Calculated properties

compound & system & method & remark & result \\
\hline
θ-tantalum(III) nitride & As substituting for N paired with a missing N atom, in the most stable geometry along its diffusion pathway & r²SCAN & a doubtful electronic state; not checked against measurements & local moment of the impurity atom 0.0 μB; defect-induced magnetic moment change ΔM 0.7 μB \\
rock-salt tantalum(IV) carbide & Co substituting for Ta & r²SCAN & not checked against measurements & local moment of the impurity atom 1.9 μB; defect-induced magnetic moment change ΔM 2.3 μB; strain derivative of the formation energy under tensile biaxial strain in the (001) plane 64 meV/%; formation energy change per unit tensile strain under [100] uniaxial stress 27 meV/% \\